r2SCAN+rVV10 predicts that orthorhombic intermetallic Y<sub>2</sub>Ni<sub>2</sub>Ga (Immm, No. 71) (+1.5% (001) biaxial strain, out-of-plane dimension fixed) has a density of states N(E) averaged over approximately E<sub>F</sub> ± 0.2 eV of 0.627 states/eV per atom, a strain energy of 5.830 meV/atom and a mean biaxial stress (tension positive) of 3.312 GPa.

EAM (force field) predicts that tetragonal intermetallic Cu<sub>2</sub>NiCo (P4/mmm, No. 123) has a minimum optical phonon frequency ω<sub>min</sub> at the Γ point (imaginary modes negative) of 186.1 cm⁻¹.

HISS gives Ag2CdSiS4 (I-42m) an elastic modulus C<sub>33</sub> of 81.50 GPa, an elastic modulus C<sub>44</sub> of 24.59 GPa, a ν (Hill average) of 0.356, a longitudinal sound speed in the polycrystalline material of 4.482 km/s, an isotropic aggregate V<sub>S</sub> of 2.120 km/s and a Debye temperature Θ<sub>D</sub> from the average sound velocity of 252.4 K.

r2SCAN+D3(BJ) gives RbLi2Sb (R-3m) (remark: doubtful: it includes the strain energy of another functional's geometry) an enthalpy of formation of -0.7 eV atom⁻¹.

GGA-PBEsol predicts that tetragonal intermetallic RuTiAl (I4mm, No. 107) has a net magnetization of 0.2 μB/atom.

HSE gives ZrNiAl-type RuScSi (remark: doubtful: it includes the strain energy of another functional's geometry) an enthalpy of formation of -1.1 eV atom⁻¹.

GGA-PBEsol gives orthorhombic intermetallic WGa<sub>3</sub> (Pmm2, No. 25) a cell volume per atom of 15 Å³/atom.

HSE gives tetragonal magnesium zinc sulfide (MgZn<sub>2</sub>S<sub>3</sub>) (I-4m2, No. 119) (sheared by +0.75% between the [001] and [110] axes) a calculated direct gap E<sub>g</sub>,dir of 3.664 eV.